First-principles data

HfSi2(110) surface (Cmcm) (C49 structure, axes c < a < b, 17.7 Å slab, relaxed in the 1×1 cell, cut between atomic planes 0.70 Å apart, with Si outermost on both sides, on one of the slab's two faces, for the outermost Si atom) was studied in r²SCAN (remark: r2SCAN probably overstates the clean faces' magnetism; may depend on the slab's thickness; the slab may have begun to change phase, so it may depend on the thickness), where its nearest-neighbour Si-Si distance, smaller of 2 distinct values equals 2.328 Å, its nearest-neighbor Si–Si bond length, maximum of 2 distinct values equals 2.464 Å and its magnetic moment on the atom equals 0.00 Bohr magnetons.